[the study of a defect (r²SCAN+rVV10, along one configuration coordinate)] (COS)(CO2)7 in P1, N on O's site: acceptor emission bandwidth at RT = 0.57 eV, defect Huang-Rhys factor S = 2.2
[the study of a defect (r²SCAN, along one configuration coordinate)] NaCuHgHfO4 in No. 13, nickel-on-copper substitution: acceptor emission bandwidth at RT = 0.38 eV, defect Huang-Rhys factor S = 6.7
[the study of a defect (r²SCAN+rVV10, along one configuration coordinate)] Be2SiS2Br4 in No. 72, aluminum-on-silicon substitution (remark: relaxed again to a volume 9% smaller than its try's): acceptor emission bandwidth at RT = 0.20 eV
[the study of a defect (r²SCAN, along one configuration coordinate)] Cu4TiS4 in No. 215, phosphorus-on-sulfur substitution: acceptor emission bandwidth at RT = 0.13 eV